Simulation summary

SnTe (Pnma), Se substituting for Te, 6.25% Se; r²SCANh; computed largest energy gap near the Fermi level 0.852 eV; computed energy gap between occupied and unoccupied states 0.852 eV [expt.: undoped SnTe (rock salt): band gap = 0.18 eV (300 K, direct)]
Sr5Ca2 (C2/m); MGGAC; near-Fermi-level density of states (DOS, window half-width ≈ 0.2 eV) 1.012 states/eV per atom
TiRuAl5 (P4/mmm, tetragonal), neutral v_Ti, 28-atom host supercell, chemical potentials taken from the elemental phases; mBEEF (remark: doubtful: it includes the strain energy of another functional's geometry); defect formation energy 1.58 eV
Cd2ZnS2Te (P3m1), (11-20) surface, 8.3 Å film; vdW-DF2; computed direct band gap 1.154 eV
YNbSi (I4/mmm, tetragonal), (100) face, 3.9 Å thick; HSE06; computed VBM–CBM gap 0.00 eV
Ba2ZnO2Cl2 (C2/m, monoclinic), Cd_Zn, sublattice concentration 1/6; r²SCAN+D3(BJ); substitution energy E_sub 0.73 eV
K2MgCoH6 (P-3m1, trigonal), (11-20) face, 11.5 Å thick; SG4; E_vac − EF 2.45 eV
VTi3C3N (R3m, rhombohedral); r²SCAN; ΔHf -1.18 eV atom⁻¹
BaSrMg2Ag2 (Fmm2, orthorhombic); r²SCAN+rVV10; near-Fermi-level density of states (DOS, window half-width ≈ 0.4 eV) 0.618 states/eV per atom
La2RuAlO6 (R-3, rhombohedral), (11-20) face, 8.3 Å thick; PBEsol; E_vac − EF 4.28 eV
BaPd2Ge (P63/mmc, hexagonal), neutral v_Pd, cell size N_atoms = 32; AM05; near-Fermi-level density of states (DOS, window half-width ≈ 0.4 eV) 0.579 states/eV per atom
fluorite-type PtAl2 (Fm-3m), Li substituting for Pt, 1 in 16; r²SCAN; near-Fermi-level density of states (DOS, window half-width ≈ 0.4 eV) 0.357 states/eV per atom
YCuIn (P-62m, hexagonal), (10-10) face, 19.3 Å thick; HISS; computed VBM–CBM gap 0.00 eV
RbMgSb (P4/nmm, tetragonal), (100) face, 12.1 Å thick; r²SCAN; valence band maximum below the vacuum level 3.58 eV
ScRh2CoB (P4/mmm, tetragonal), neutral Sc_Co, 30-atom host supercell, chemical potentials taken from the elemental phases; MACE-MPA-0 (machine-learned potential); defect formation energy -0.03 eV
Hg2Zn3Se4Te (R3m, rhombohedral), (010) face, 4.2 Å thick; HSE06; E_surf 0.16 J m-2